DFT results

DFT-r2SCAN run on calcium platinum aluminum germanide (Ca2Pt4Al3Ge) (space group P-4m2) finished: average net Bader charge per Ca atom = 1.46 e, average net Bader charge per Pt atom = -2.22 e, average net Bader charge per Al atom = 1.92 e, average net Bader charge per Ge atom = 0.23 e
DFT-r2SCAN run on CoSn2 (space group C2/m) finished: average net Bader charge per Co atom = -0.46 e, average net Bader charge per Sn atom = 0.23 e
DFT-r2SCAN run on CaAu4In (space group Cmmm) finished: average net Bader charge per Ca atom = 1.40 e, average net Bader charge per Au atom = -0.55 e, average net Bader charge per In atom = 0.81 e
r2SCAN+U run on CsZnMoF6 (space group Imma) finished: average net Bader charge per Cs atom = 0.95 e, average net Bader charge per Zn atom = 1.53 e, average net Bader charge per Mo atom = 2.17 e, average net Bader charge per F atom = -0.78 e
DFT-r2SCAN run on Hf-Ni-Ru compound Hf3Ni2Ru (space group P4/mmm) finished: average net Bader charge per Hf atom = 1.46 e, average net Bader charge per Ni atom = -1.38 e, average net Bader charge per Ru atom = -1.63 e
r2SCAN+rVV10 run on yttrium bismuth antimonide (Y8Bi3Sb3) (space group C2) finished: average net Bader charge per Y atom = 1.46 e, average net Bader charge per Bi atom = -1.89 e, average net Bader charge per Sb atom = -2.01 e
DFT-r2SCAN run on Mn-Cu-Al compound Mn2CuAl3 (space group Cmmm) finished: average net Bader charge per Mn atom = -0.52 e, average net Bader charge per Cu atom = -1.14 e, average net Bader charge per Al atom = 0.73 e
DFT-r2SCAN run on Ca-Ni-Ir compound Ca2Ni2Ir (space group C2/c) finished: average net Bader charge per Ca atom = 1.33 e, average net Bader charge per Ni atom = -0.61 e, average net Bader charge per Ir atom = -1.44 e
DFT-r2SCAN run on BaHf4(PO4)6 (space group R-3) finished: average net Bader charge per Ba atom = 1.71 e, average net Bader charge per Hf atom = 2.86 e, average net Bader charge per P atom = 3.92 e, average net Bader charge per O atom = -1.53 e
r2SCAN+rVV10 run on Ac2GeTe (space group R-3m) finished: average net Bader charge per Ac atom = 1.74 e, average net Bader charge per Ge atom = -2.08 e, average net Bader charge per Te atom = -1.40 e
DFT-r2SCAN run on Ag3Zn6Ga2 (space group C2/m) finished: average net Bader charge per Ag atom = -0.17 e, average net Bader charge per Zn atom = 0.08 e, average net Bader charge per Ga atom = 0.00 e
DFT-r2SCAN run on ordered Ba0.5Ca0.5Si2 (space group Pbam) finished: average net Bader charge per Ba atom = 1.23 e, average net Bader charge per Ca atom = 1.31 e, average net Bader charge per Si atom = -0.63 e
r2SCAN+rVV10 run on calcium silver neptunium chloride (CaAg2NpCl8) (space group P2/m) finished: average net Bader charge per Ag atom = 0.66 e, average net Bader charge per Ca atom = 1.60 e, average net Bader charge per Np atom = 2.31 e, average net Bader charge per Cl atom = -0.65 e
DFT-r2SCAN run on rock-salt YAs finished: average net Bader charge per Y atom = 1.83 e, average net Bader charge per As atom = -1.83 e
DFT-r2SCAN run on Hf-Zn-Al compound HfZn11Al (space group C2/m) finished: average net Bader charge per Hf atom = 1.42 e, average net Bader charge per Zn atom = -0.23 e, average net Bader charge per Al atom = 1.15 e
DFT-r2SCAN run on C40 TaGe2 (space group P6422) finished: average net Bader charge per Ta atom = 1.04 e, average net Bader charge per Ge atom = -0.52 e